Simulation summary

DFT-r2SCAN gives ZnRhMn₂ (space group F4̄3m) a states at the Fermi level of 0.45 per eV per atom. DFT-r2SCAN predicts that TiIr3Al2 (space group P4/mmm) has a states at the Fermi level of 0.31 per eV per atom.